First-principles data

EAM (force field) gives Ti2TaMo [P4/mmm] a C44 of 95.21 GPa, a Poisson's ratio (Hill) of 0.320, a polycrystalline P-wave velocity of 5.238 km/s, a transverse acoustic velocity vT in polycrystalline form of 2.695 km/s and an elastic Debye temperature θD of 349.2 K.

PET-OMat-S (machine-learned potential) gives TiMnPd6 [P4/mmm] a C44 of 94.91 GPa, a Poisson's ratio (Hill) of 0.310, a polycrystalline P-wave velocity of 4.904 km/s, a transverse acoustic velocity vT in polycrystalline form of 2.572 km/s and an elastic Debye temperature θD of 346.6 K.

PET-OMat-S (machine-learned potential) gives CeAsSb [P4/nmm] a C44 of 35.48 GPa, a highest zone-center phonon frequency of the computed cell of 160.3 cm⁻¹, a Poisson's ratio (Hill) of 0.250, a polycrystalline P-wave velocity of 4.179 km/s, a transverse acoustic velocity vT in polycrystalline form of 2.412 km/s and an elastic Debye temperature θD of 270.6 K.

SevenNet-l3i5 (machine-learned potential) gives La2CoIn8 [P4/mmm] a C44 of 16.31 GPa, a Poisson's ratio (Hill) of 0.355, a polycrystalline P-wave velocity of 3.275 km/s, a transverse acoustic velocity vT in polycrystalline form of 1.552 km/s and an elastic Debye temperature θD of 177.1 K.

MACE-MPA-0 (machine-learned potential) predicts that TiRhCu2 [I4/mmm] has a C44 of 116.8 GPa and a Poisson's ratio (Hill) of 0.335.

PET-OMat-S (machine-learned potential) predicts that Ni4Zn5 [I4/mmm] has a C44 of 73.88 GPa, a Poisson's ratio (Hill) of 0.345, a polycrystalline P-wave velocity of 4.776 km/s, a transverse acoustic velocity vT in polycrystalline form of 2.325 km/s and an elastic Debye temperature θD of 336.2 K.

MACE-MPA-0 (machine-learned potential) gives CuPtO3 [R-3] a C44 of 17.59 GPa, a Poisson's ratio (Hill) of 0.366, a polycrystalline P-wave velocity of 3.862 km/s, a transverse acoustic velocity vT in polycrystalline form of 1.776 km/s and an elastic Debye temperature θD of 266.2 K.

MACE-MPA-0 (machine-learned potential) gives CoAg2Cu3Sn6 [P3m1] a C44 of 29.81 GPa, a Poisson's ratio (Hill) of 0.339, a polycrystalline P-wave velocity of 3.511 km/s, a transverse acoustic velocity vT in polycrystalline form of 1.733 km/s and an elastic Debye temperature θD of 211.9 K.